DFT results

Q: What does LDA on r2SCAN+rVV10 geometries give for a short-circuited MoSi2(110)/wurtzite AlN(0001)/MoSi2(110) capacitor (8 cation planes thick, tetragonal MoSi2 strained to fit the film, abrupt single-domain model, polarized from bottom to top, with one N vacancy in the outermost layer at the top interface, one per 75 Å², neutral cell) (remark: not checked against measurements; an electrode reconstructed)?
A: The vacancy formation energy (relative to N2 at 0 K, uncorrected) is 3.73 eV.

Q: What does LDA on r2SCAN+rVV10 geometries give for a wurtzite Al0.67Sc0.33N(0001) film sandwiched between two Mo(110) electrodes under short-circuit boundary conditions (8 cation planes thick, ordered alloy with zigzag chains of the rarer cation, bcc Mo strained to fit the film, abrupt single-domain model, polarized from bottom to top, with one N vacancy in the layer of cation plane 3 from the bottom, one per 83 Å², neutral cell) (remark: not checked against measurements)?
A: The vacancy formation energy (relative to N2 at 0 K, uncorrected) is 4.67 eV.

Q: What does RPBE on r2SCAN+rVV10 geometries give for a Pca2_1 Hf0.5Zr0.5O2(111) ferroelectric capacitor with Ir(111) electrodes under short-circuit boundary conditions (6 cation planes thick, ordered alloy, fcc Ir strained to fit the film, abrupt single-domain model, polarization counted from cubic fluorite, polarized from bottom to top, with one O vacancy just under cation plane 3 from the bottom (by its place in the cubic fluorite), on a site that is fourfold in the bulk, one per 45 Å², neutral cell) (remark: not checked against measurements; includes a local reversal of the film's polarization; includes a change in the film far from the defect)?
A: The vacancy formation energy (relative to O2 at 0 K, uncorrected) is 4.42 eV.

Q: What does PBEsol on r2SCAN+rVV10 geometries give for a wurtzite AlN(0001) film sandwiched between two Al(111) electrodes under short-circuit boundary conditions (8 cation planes thick, fcc Al strained to fit the film, abrupt single-domain model, polarized from bottom to top, with one N vacancy in the layer of cation plane 3 from the bottom, one per 58 Å², neutral cell) (remark: not checked against measurements; an electrode reconstructed)?
A: The vacancy formation energy (relative to N2 at 0 K, uncorrected) is 5.13 eV.